DFT results

TaZn2Al5 (C2/m, No. 12), Hf on the Ta site, 1 out of 4; PBEsol; DOS near EF (about ±0.4 eV) 0.365 states/eV per atom
Ta2WMoC4 (P3m1, No. 156), Nb on the Ta site (site 1 of 2), 1 out of 8; PBEsol; substitution energy E_sub 0.10 eV
cubic double perovskite Ba2UZnO6, Sr on the Ba site, 1 out of 8; r²SCAN+SOC; substitution energy E_sub 0.30 eV
LaInO (P4/nmm, No. 129); optPBE-vdW; DOS near EF (about ±0.4 eV) 0.450 states/eV per atom
Y2CS (P63/mmc); PBEsol; lowest zone-centre optic mode frequency (negative when imaginary) 65.51 cm^-1
Y5Ge3 (P63/mcm), Si substituting for Ge, 1 in 12; r²SCAN+SOC; DOS near EF (about ±0.4 eV) 0.532 states/eV per atom
PuIn (P4/mmm), (110) surface, 11.0 Å film; PBEsol; surface energy 1.10 J/m^2
Pt5NiAl9 (P3m1, No. 156); EV93; DOS near EF (about ±0.4 eV) 0.207 states/eV per atom
Hf2Nb3C5 (C2/m, No. 12), Ti on the Nb site (site 1 of 2), 1 out of 9; HSE06; DOS near EF (about ±0.4 eV) 0.227 states/eV per atom
Cu2GeSTe2 (Imm2, No. 44), (100) face, film 4.2 angstroms in thickness; PBEsol; calculated band gap 0.70 eV
IrCuZnGa (I-4m2, No. 119), (100) face, film 3.8 angstroms in thickness; r²SCAN; surface energy 1.40 J/m^2
CdZn2STe2 (P3m1, No. 156); HSE06; calculated band gap 1.56 eV
Sn3PbO8 (Pm, No. 6); r²SCAN; me* 0.17 m0
KScSe2 (R3m, No. 160), (11-20) face, film 9.8 angstroms in thickness; HSE06; calculated band gap 2.44 eV
YPt2Cu (P4/mmm, No. 123), Ni on the Pt site, 1 out of 16; HSE06; substitution energy E_sub 1.49 eV
Y4Ag3Zn (P4/mmm, No. 123); r²SCAN; formation energy per atom -0.36 eV atom⁻¹
Mo2Si5C7 (R3m, No. 160), P on the Si site (site 4 of 5), 5% P-doped; PBEsol; DOS near EF (about ±0.4 eV) 0.256 states/eV per atom
La2AsSb (R-3m, No. 166), P on the Sb site, 1 out of 7; MACE-MPA-0 (machine-learned potential); substitution energy E_sub -0.44 eV
CaMg3Cu3 (P6_3/m, No. 176), (0001) face, film 8.4 angstroms in thickness; HSE03 (remark: doubtful: it includes the strain energy of another functional's geometry); surface energy 0.79 J/m^2
AgSbS2 (P2/c), (001) surface, 10.8 Å film; LDA; E_vac − E_VBM 5.60 eV
Ba2Pt2Al (R-3m, No. 166), (10-10) face, film 3.8 angstroms in thickness; PBEsol (remark: doubtful: the cells may differ in a second way, such as a distortion that only some of them made, so their differences needn't come from the stated change); film thickness t from the outermost nuclear positions 5.057 angstrom
PtSTe (P2_1/m, No. 11), (010) face, film 13.6 angstroms in thickness; vdW-DF2; E_vac − EF 4.97 eV
NaTaN2 (I-42d, No. 122); SCAN+rVV10; calculated largest Eg near the Fermi energy 3.059 eV; calculated HOMO-LUMO gap 3.059 eV
HfZrAu2Ge4 (P4mm, No. 99), neutral missing Zr atom, 32-atom cell, μi = μi(pure element); r²SCAN+SOC (remark: doubtful: it includes the strain energy of another functional's geometry); energy of formation 3.56 eV